Simulation summary

| formula | symmetry | theory | formation energy from the elements [eV/atom] |
|---|---|---|---|
| PrAg5Zn | I-4m2, tetragonal | DFT-r2SCAN | -0.18 |
| Fe2SeS3 | P21, monoclinic | DFT-r2SCAN | -0.42 |
| Ni3Os2Ir4 | P4/mmm | DFT-r2SCAN | 0.02 |
| La2Ta4O13 | I4/mmm | DFT-r2SCAN | -3.28 |